Simulation summary

At the r²SCAN level, HfPd5 intermetallic (space group P-62m) shows a volume of 15.6 Å³ per atom.
At the r2SCAN+rVV10 level, BaNaSeF (space group P4/nmm) shows a volume of 23.8 Å³ per atom.